According to r2SCAN molecular dynamics, the recoil ejection of AlF from the surface of reconstructed amorphous Al2O3 with OH, then OH replaced by F at 3.6 per nm² (Al at z_top − 2.39 Å (z_top = highest atom), AlF kicked as one unit along the outward normal with its shared ligands, bonded to the surface via 4 Al-O and 1 F-Al, A = 1.11 nm², T = 0 K, 28.56 eV recoil, single trajectory) (remark: a learned potential made the glass) has an out-of-plane translational kinetic energy of the AlF group at time 42.89 fs of 7.24 eV, an out-of-plane translational kinetic energy of the AlF group at time 51.81 fs of 5.47 eV, an out-of-plane translational kinetic energy of the AlF group at time 63.55 fs of 4.11 eV, an out-of-plane translational kinetic energy of the AlF group at time 74.8 fs of 3.87 eV and an out-of-plane translational kinetic energy of the AlF group at time 87.94 fs of 3.75 eV.